Computed values

PdFe (Pm-3m), on the lattice of CoFe
functional: DFT-LDA
remark: doubtful
spin polarization P close to the Fermi level: -44.72 %

NdS (Fm-3m)
functional: DFT-LDA
near-Fermi-level density of states (DOS, window half-width ≈ 0.2 eV): 2.245 states/eV per atom
average Fermi velocity: 0.998 10⁵ m/s
spin polarization P close to the Fermi level: 90.95 %
maximum local spin moment: 3.833 μB